Computed values

DFT-HSE06 gives Pt4Rh3Ru2 (100) (space group C2/m) (thickness t = 16.4 Å) a density of states within about 0.2 eV of the Fermi energy of 0.911 states/eV per atom.